Compound, Space group, System, Theory, Remark, Result
Ta2N, No. 162, magnesium at an interstitial site, r2SCAN, -, "Mg Bader charge 1.37 e; Mg site moment, m(Mg) 0 Bohr magnetons; relaxation volume 16.2 Å3; closest Mg-N contact 2.22 Å; closest Mg-Ta contact 2.38 Å"
Ti-site Mg in amorphous TiB2, -, unweighted average over sites, r2SCAN, a learned potential made the glass, net Bader charge of Mg 1.63 e; volume of the Bader basin of Mg 5.0 Å3; m_Mg 0 Bohr magnetons; first-neighbour distance of the Mg atom 2.29 Å